Simulation summary

With r²SCAN+rVV10//rev-vdW-DF2, we obtain for Al(C₂H₅)₂Cl* dissociation into Al(C₂H₅)Cl* and C₂H₅* on the Al/Ru-terminated RuAl(110) surface (remark: this method puts whole depositions too far uphill; the slab's lower magnetic state isn't used) a ΔE_rxn (species adsorbed separately) of -0.24 eV.
With optB88-vdW//rev-vdW-DF2, we obtain for the surface reaction SiBr₃CH₃(a) → SiBr₃(a) + CH₃(a) on ZrSi₂(021) terminated by Si (cell with c < a < b) (remark: not checked against measurements) a ΔE_rxn (species adsorbed separately) of -1.10 eV.
With r²SCAN+rVV10//rev-vdW-DF2, we obtain for CHC* → CH* + C* on N-precovered Ir(111) (5.8 N/nm²) (1.03 nm² cell) (remark: not checked against measurements; the layer rearranges into a higher form than its reference, and a lower one may exist) a ΔE_rxn (species adsorbed separately) of 0.01 eV.
Calculations on the etch step Cl2(g) → 2 Cl (each on 3 Ti) (Cl2 breaking its Cl-Cl bond) on bare TiN(111), ending in Ti (0.93 nm² cell) with rev-vdW-DF2//r²SCAN+rVV10 (remark: not checked against measurements; its electronic state is in doubt; r2SCAN+rVV10's magnetism here may be an artefact) yield an energy change from the separated reactants to the product of -7.68 eV.